Calculated properties

SnSi2CGe2 (P3m1) was studied in DFT (LDA), where its bulk elastic modulus equals 98 GPa.
calcium wolframate (I41/a) was studied in DFT-PBEsol, where its bulk elastic modulus equals 82 GPa. As measured, CaWO4 (I41/a) has a bulk modulus of 78 GPa.
Within SevenNet-l3i5 (machine-learned potential), Sr2CaMgC4O12 (Pm) is found to have a bulk elastic modulus of 67 GPa.
CuNiTe2 (P-3m1) was studied in PET-OMat-S (machine-learned potential), where its bulk elastic modulus equals 84 GPa.